Task: estimate the PET-OMAD-S+D3(BJ) (machine-learned potential) result for MgCd4SeTe4 (R3m).
Answer: lowest q = 0 optical phonon frequency ν<sub>opt</sub> (minus sign if imaginary) 17.73 cm^-1

Task: estimate the DFT-PBEsol result for MgZnO<sub>2</sub> (P6<sub>3</sub>mc) (3 GPa).
Answer: lowest q = 0 optical phonon frequency ν<sub>opt</sub> (minus sign if imaginary) 76.01 cm^-1, mean phonon thermal conductivity κ<sub>ph</sub> at a temperature of 300 K 36.96 W/(m K), 300 K lattice thermal conductivity (LTC) transverse to the c axis 43.11 W/(m K), c-axis component of the lattice thermal conductivity tensor at 300 K 24.66 W/(m K) and direction-averaged lattice contribution to the thermal conductivity at 300 K with every element isotopically pure 40.41 W/(m K)

Task: estimate the DFT-HSE06 result for Ba<sub>5</sub>In (P4/mmm) (biaxial ε<sub>∥</sub> = +2.4%, (100) plane).
Answer: lowest q = 0 optical phonon frequency ν<sub>opt</sub> (minus sign if imaginary) 19.70 cm^-1

Q: What does MACE-MPA-0 (machine-learned potential) give for SrCaSc<sub>2</sub>N<sub>2</sub>O<sub>2</sub> (Pm)?
A: The lowest q = 0 optical phonon frequency ν<sub>opt</sub> (minus sign if imaginary) is 83.51 cm^-1.

Q: What does DFT-HSE06 give for tantalum monosulfide (R-3m)?
A: The lowest q = 0 optical phonon frequency ν<sub>opt</sub> (minus sign if imaginary) is 121.3 cm^-1.

Task: estimate the DFT-HSE06 result for Al<sub>2</sub>In<sub>2</sub>P<sub>3</sub>As (P3m1).
Answer: lowest q = 0 optical phonon frequency ν<sub>opt</sub> (minus sign if imaginary) 49.94 cm^-1

Q: What does MACE-MPA-0 (machine-learned potential) give for MnRh2Ga (Fm-3m) (-1.5% uniaxial strain along [001])?
A: The lowest q = 0 optical phonon frequency ν<sub>opt</sub> (minus sign if imaginary) is 182.4 cm^-1.

Q: What does DFT-HSE06 give for MoNiAl<sub>2</sub> (Fm-3m) (biaxial ε<sub>∥</sub> = +3%, (001) plane)?
A: The lowest q = 0 optical phonon frequency ν<sub>opt</sub> (minus sign if imaginary) is 170.2 cm^-1.

Q: What does DFT-PBEsol give for AuBiS<sub>2</sub> (R-3m) (biaxial ε<sub>∥</sub> = -0.75%, (0001) plane)?
A: The lowest q = 0 optical phonon frequency ν<sub>opt</sub> (minus sign if imaginary) is 42.96 cm^-1, the direction-averaged optical dielectric constant is 10.02 and the mean long-wavelength refractive index is 3.165.

Task: estimate the DFT-HSE06 result for CoPdNi<sub>2</sub>N (P4/mmm).
Answer: lowest q = 0 optical phonon frequency ν<sub>opt</sub> (minus sign if imaginary) 80.31 cm^-1

Q: What does DFT-PBEsol give for Na<sub>2</sub>YBiTe<sub>3</sub>Se (Pm) (biaxial ε<sub>∥</sub> = +2%, (010) plane)?
A: The lowest q = 0 optical phonon frequency ν<sub>opt</sub> (minus sign if imaginary) is 41.83 cm^-1, the direction-averaged optical dielectric constant is 9.395 and the mean long-wavelength refractive index is 3.065.

Q: What does DFT-PBEsol give for ScGaN2 (Cm) (+2% uniaxial strain along [010])?
A: The lowest q = 0 optical phonon frequency ν<sub>opt</sub> (minus sign if imaginary) is 131.9 cm^-1.